DFT results

compound & symmetry & system & theory & result \\
\hline
TaSnSe$_2$ & P$\bar{6}$m2, No. 187 & - & DFT-r2SCAN & volume per atom 23.6 Å³ per atom \\
B2 NiMn & Pm$\bar{3}$m, No. 221 & +3% uniaxial strain along [001] & DFT-HSE06 & net spin moment 2.50 Bohr magnetons per atom \\